DFT results

## CdPtGeO₅ (space group C2/c, no. 15), interstitial H (Hᵢ), chemical potentials set by the host's decomposition products
r2SCAN with HSE06 band edges results
formation energy ΔEf with the Fermi level at the center of the bandgap: 1.11 eV

## IrP₃O₉ (space group P1̄, no. 2), (011̄) facet, O-terminated, with P beneath
r²SCAN results
calculated band gap at the surface: 0.00 eV

## CsYCdSe3 (space group Cmcm), Co on Y's site
r2SCAN+rVV10 with HSE06 band edges results
transition level (2+/0) above Ev: 0.16 eV
transition level (2+/0) below Ec: 2.98 eV
acceptor level (0/−) above Ev: 1.01 eV
acceptor level (0/−) below Ec: 2.13 eV
double acceptor level (−/2−) above Ev: 2.50 eV
double acceptor level (−/2−) below Ec: 0.63 eV

## Mg₆GeO₈ (space group Fm3̄m, no. 225), Ge on the Mg site (Ge_Mg)
r2SCAN with HSE06 band edges results
remark: further charges may be stable
transition level (2+/0) above Ev: 4.06 eV
transition level (2+/0) below Ec: 2.12 eV

## FeRh₄Si₂ (iron rhodium silicide) (space group R3̄m, no. 166), (011̄2) facet, terminated by 2 Rh, with 2 Si beneath
r²SCAN results
work function: 4.6 eV

## TeSe (space group P1), Cl on Se's site, site 1a at 0.5 0.23 0.68
r2SCAN+rVV10 with HSE06 band edges results
remark: further charges may be stable
ZPL (h⁺ capture at q = 0): 0.64 eV
lattice relaxation energy for hole capture by the 0 charge state: 0.35 eV
mean phonon energy of the q → q + 1 hole-capture transition with q = 0: 10 meV
lower bound on the HR factor for hole capture at charge 0: 35.1
ΔEb (classical, nonradiative hole capture, q = 0): 0.06 eV

## VB2O4 (space group C2/c), (100) surface, ending in B over O, from the bulk band edges
HSE results
CBM depth below vacuum: 0.5 eV

## GeTa₂O₆ (space group Cc, no. 9), F-on-O substitution (F_O), position 4a, x/a = 0.42, y/b = 0.42, z/c = 0.08
r2SCAN with HSE06 band edges results
remark: further charges may be stable
ZPL (h⁺ capture at q = 0): 2.85 eV
lattice relaxation energy for hole capture by the 0 charge state: 0.63 eV
mean phonon energy of the q → q + 1 hole-capture transition with q = 0: 87 meV
lower bound on the HR factor for hole capture at charge 0: 7.3
ΔEb (classical, nonradiative hole capture, q = 0): 1.93 eV
emission peak energy for radiative hole capture in charge state 0: 2.21 eV